First-principles data

When the reaction Rh(acac)3 → Rh(acac)2* + acac* (Rh(acac)3 = tris(acetylacetonato)rhodium) on clean TiN(100) surface (A = 1.78 nm², P = 10 Pa) is calculated with transition-state theory on optB88-vdW//r2SCAN+rVV10 (remark: r2SCAN+rVV10 missed its lab check on sticking probabilities; a higher saddle may lie on the way), the log10 kr (reverse reaction, kr in s⁻¹) at 250 °C is 9.9. We ran transition-state theory on r2SCAN+rVV10 on bis(acetylacetonato)dioxomolybdenum adsorbed on a full inhibitor layer of butanethiol (bound by BuSH → C4H9S* + ½ H2; 6.1 per nm²) on bare W(110) (1.48 nm² cell) (remark: not checked against measurements; with estimated vibrations) and found that its Arrhenius E_des for intact molecular desorption at 250 °C is 0.58 eV, its log10 of the pre-exponential factor for molecular desorption in s⁻¹ at 250 °C is 18.6, its log10 of the first-order rate constant for molecular desorption in s⁻¹ at 150 °C is 11.6 and its log10 of the first-order rate constant for molecular desorption in s⁻¹ at 250 °C is 12.9. When the reaction Ru(tmm)(CO)3 → Ru(tmm)(CO)2* + CO* (Ru(tmm)(CO)3 = tricarbonyl(trimethylenemethane)ruthenium) at a full inhibitor layer of FC6H4NH2 (bound by FC6H4NH2 → C6H5NF* + ½ H2; 2.5 per nm²) on Ru (0001), bare (lateral cell area: 1.57 nm²) is calculated with r2SCAN+rVV10 (remark: not checked against measurements; from a constrained structure, not a true saddle; the inhibitors move aside, over an unknown barrier; the top may be a constrained point on the way into the layer), the apparent barrier (transition state vs. separated reactants) is 1.17 eV and the increase in TS energy caused by the inhibitor, relative to the uninhibited surface, each at its best site is 5.11 eV. We ran HSE06-D3(BJ)//r2SCAN+rVV10 on the reaction O-[C3H9Si]* + Si(OH)(OtBu)3 → O-Si(OtBu)3* + [C3H9Si]OH (Si(OH)(OtBu)3 = tris(tert-butoxy)(hydroxy)silane) at a full inhibitor layer of (dimethylamino)trimethylsilane (bound by SiMe3(NMe2) + H* → SiC3H9* + C2H7N; 0.7 per nm²) on methyl-functionalized amorphous SiO₂ (model of SiOCH) with 2.8 Si-CH₃/nm² and 1.4 OH/nm² (lateral cell area: 1.45 nm²) (remark: not checked against measurements; a higher saddle may lie on the way; from a constrained structure, not a true saddle; one patch of a glass that a learned potential made; the slab may have a lower form) and found that its apparent barrier (transition state vs. separated reactants) is 2.49 eV and its surface reaction barrier starting from the adsorbed state is 3.49 eV.